First-principles data

Calculations on tetragonal In$_2$BaTe$_4$ [P4/nbm] with r2SCAN+rVV10 shifted to the HSE06 gap yield a calculated optical absorption onset relative to E$_g$ of 0.91 eV, a direct absorption onset at α = 10 μm⁻¹ of 2.62 eV, a direct absorption coefficient at 589 nm of 0.13 per μm and an ideal PCE at 0.5 μm absorber thickness (direct transitions only) of 10.1 %.
With r2SCAN+rVV10 shifted to the HSE06 gap, we obtain for monoclinic HfNa$_2$GeTe$_4$ [P2/m] a calculated optical absorption onset relative to E$_g$ of 0.63 eV, a direct absorption onset at α = 10 μm⁻¹ of 1.80 eV and an ideal PCE at 0.5 μm absorber thickness (direct transitions only) of 14.4 %.
With r2SCAN shifted to the HSE06 gap, we obtain for tetragonal HgAgCs$_2$F$_6$ [I4/mmm] a calculated optical absorption onset relative to E$_g$ of 0.06 eV, a direct absorption onset at α = 10 μm⁻¹ of 2.38 eV, a direct absorption coefficient at 589 nm of 0.00 per μm and an ideal PCE at 0.5 μm absorber thickness (direct transitions only) of 15.8 %.
With r2SCAN+rVV10 shifted to the HSE06 gap, we obtain for monoclinic K$_4$As$_2$Se$_5$ [P2$_1$/c] a calculated optical absorption onset relative to E$_g$ of 0.02 eV, a direct absorption onset at α = 10 μm⁻¹ of 2.17 eV and an ideal PCE at 0.5 μm absorber thickness (direct transitions only) of 20.9 %.
Calculations on orthorhombic HfCuKS$_3$ [Cmcm] with r2SCAN shifted to the HSE06 gap yield a calculated optical absorption onset relative to E$_g$ of 0.07 eV, a direct absorption onset at α = 10 μm⁻¹ of 2.97 eV, a direct absorption coefficient at 589 nm of 1.9 per μm and an ideal PCE at 0.5 μm absorber thickness (direct transitions only) of 24.6 %.
Calculations on trigonal Ir$_2$YO$_6$ [P$\bar{3}$1m] with r2SCAN shifted to the HSE06 gap yield a calculated optical absorption onset relative to E$_g$ of 0.08 eV, a direct absorption onset at α = 10 μm⁻¹ of 1.00 eV and an ideal PCE at 0.5 μm absorber thickness (direct transitions only) of 23.1 %.
With r2SCAN shifted to the HSE06 gap, we obtain for monoclinic RuBi$_2$CaO$_6$ [C2] a calculated optical absorption onset relative to E$_g$ of 0.05 eV, a direct absorption onset at α = 10 μm⁻¹ of 2.49 eV, a direct absorption coefficient at 589 nm of 2.4 per μm and an ideal PCE at 0.5 μm absorber thickness (direct transitions only) of 25.2 %.
Calculations on Rb3KNp2Te6 [C2/m] with r2SCAN+rVV10 shifted to the HSE06 gap yield a calculated optical absorption onset relative to E$_g$ of 0.20 eV, a direct absorption onset at α = 10 μm⁻¹ of 1.86 eV, a direct absorption coefficient at 589 nm of 11 per μm and an ideal PCE at 0.5 μm absorber thickness (direct transitions only) of 26.5 %.
Calculations on triclinic Cr$_2$BiSrO$_6$ [P1] with r2SCAN+U shifted to the HSE06 gap yield a calculated optical absorption onset relative to E$_g$ of 0.13 eV, a direct absorption onset at α = 10 μm⁻¹ of 1.85 eV, a direct absorption coefficient at 589 nm of 35 per μm and an ideal PCE at 0.5 μm absorber thickness (direct transitions only) of 24.4 %.
Calculations on rhombohedral CaSb$_2$Te$_4$ [R$\bar{3}$m] with r2SCAN shifted to the HSE06 gap + spin-orbit coupling yield a calculated optical absorption onset relative to E$_g$ of 0.13 eV, a direct absorption onset at α = 10 μm⁻¹ of 1.29 eV, a direct absorption coefficient at 589 nm of 40 per μm and an ideal PCE at 0.5 μm absorber thickness (direct transitions only) of 15.2 %.
With r2SCAN shifted to the HSE06 gap, we obtain for tetragonal YRbS$_4$ [P4/nbm] a calculated optical absorption onset relative to E$_g$ of 1.19 eV, a direct absorption onset at α = 10 μm⁻¹ of 3.72 eV, a direct absorption coefficient at 589 nm of 0.00 per μm and an ideal PCE at 0.5 μm absorber thickness (direct transitions only) of 2.2 %.
With r2SCAN shifted to the HSE06 gap, we obtain for 12R-Ru$_3$ZrBa$_4$O$_{12}$ a calculated optical absorption onset relative to E$_g$ of 0.07 eV, a direct absorption onset at α = 10 μm⁻¹ of 1.45 eV, a direct absorption coefficient at 589 nm of 6.4 per μm and an ideal PCE at 0.5 μm absorber thickness (direct transitions only) of 31.3 %.
With r2SCAN+rVV10 shifted to the HSE06 gap, we obtain for orthorhombic ZrLi$_2$Rb$_2$Te$_4$ [C222] a calculated optical absorption onset relative to E$_g$ of 0.40 eV, a direct absorption onset at α = 10 μm⁻¹ of 2.99 eV, a direct absorption coefficient at 589 nm of 0.00 per μm and an ideal PCE at 0.5 μm absorber thickness (direct transitions only) of 11.4 %.
With r2SCAN+rVV10 shifted to the HSE06 gap, we obtain for ULaCs2Se4 [P2/m] a calculated optical absorption onset relative to E$_g$ of 0.07 eV, a direct absorption onset at α = 10 μm⁻¹ of 3.66 eV, a direct absorption coefficient at 589 nm of 3.4 per μm and an ideal PCE at 0.5 μm absorber thickness (direct transitions only) of 28.1 %.
Calculations on orthorhombic Bi$_2$BaS$_4$ [Cmcm] with r2SCAN+rVV10 shifted to the HSE06 gap yield a calculated optical absorption onset relative to E$_g$ of 0.23 eV, a direct absorption onset at α = 10 μm⁻¹ of 2.49 eV, a direct absorption coefficient at 589 nm of 3.8 per μm and an ideal PCE at 0.5 μm absorber thickness (direct transitions only) of 25.7 %.
Calculations on orthorhombic HfCuAgSe$_3$ [Cmcm] with r2SCAN shifted to the HSE06 gap yield a calculated optical absorption onset relative to E$_g$ of 0.08 eV, a direct absorption onset at α = 10 μm⁻¹ of 2.21 eV, a direct absorption coefficient at 589 nm of 7.4 per μm and an ideal PCE at 0.5 μm absorber thickness (direct transitions only) of 29.4 %.
With r2SCAN shifted to the HSE06 gap + spin-orbit coupling, we obtain for Cs2AgBi [Cmcm] a calculated optical absorption onset relative to E$_g$ of 0.38 eV, a direct absorption onset at α = 10 μm⁻¹ of 1.80 eV, a direct absorption coefficient at 589 nm of 26 per μm and an ideal PCE at 0.5 μm absorber thickness (direct transitions only) of 22.4 %.
Calculations on tetragonal Ag$_4$I$_2$BrCl [I$\bar{4}$2m] with r2SCAN+rVV10 shifted to the HSE06 gap yield a calculated optical absorption onset relative to E$_g$ of 0.10 eV, a direct absorption onset at α = 10 μm⁻¹ of 3.87 eV, a direct absorption coefficient at 589 nm of 0.00 per μm and an ideal PCE at 0.5 μm absorber thickness (direct transitions only) of 10.6 %.
Calculations on MgBeSi2P4 [I-4] with r2SCAN shifted to the HSE06 gap yield a calculated optical absorption onset relative to E$_g$ of 0.81 eV, a direct absorption onset at α = 10 μm⁻¹ of 3.24 eV, a direct absorption coefficient at 589 nm of 0.065 per μm and an ideal PCE at 0.5 μm absorber thickness (direct transitions only) of 8.1 %.
With r2SCAN+U+rVV10 shifted to the HSE06 gap, we obtain for RbTl2WCl8 [P2/m] a calculated optical absorption onset relative to E$_g$ of 0.04 eV, a direct absorption onset at α = 10 μm⁻¹ of 1.52 eV, a direct absorption coefficient at 589 nm of 8.3 per μm and an ideal PCE at 0.5 μm absorber thickness (direct transitions only) of 32.1 %.
Calculations on Cs2Ag2ThS4 [C2/m] with r2SCAN+rVV10 shifted to the HSE06 gap yield a calculated optical absorption onset relative to E$_g$ of 0.53 eV, a direct absorption onset at α = 10 μm⁻¹ of 3.78 eV, a direct absorption coefficient at 589 nm of 0.00 per μm and an ideal PCE at 0.5 μm absorber thickness (direct transitions only) of 4.8 %.
Calculations on hexagonal InAuS$_2$ [P6$_3$/mmc] with r2SCAN shifted to the HSE06 gap yield a calculated optical absorption onset relative to E$_g$ of 0.91 eV, a direct absorption onset at α = 10 μm⁻¹ of 3.32 eV, a direct absorption coefficient at 589 nm of 0.042 per μm and an ideal PCE at 0.5 μm absorber thickness (direct transitions only) of 8.1 %.
With r2SCAN+U shifted to the HSE06 gap, we obtain for triclinic CoPb$_2$PoO$_6$ [P$\bar{1}$] a calculated optical absorption onset relative to E$_g$ of 0.30 eV, a direct absorption onset at α = 10 μm⁻¹ of 2.05 eV, a direct absorption coefficient at 589 nm of 13 per μm and an ideal PCE at 0.5 μm absorber thickness (direct transitions only) of 24.7 %.
With r2SCAN+rVV10 shifted to the HSE06 gap, we obtain for monoclinic PaHo$_2$Cs$_2$S$_6$ [C2/m] (remark: 4f levels left out) a calculated optical absorption onset relative to E$_g$ of 0.03 eV, a direct absorption onset at α = 10 μm⁻¹ of 4.68 eV, a direct absorption coefficient at 589 nm of 4.0 per μm and an ideal PCE at 0.5 μm absorber thickness (direct transitions only) of 18.8 %.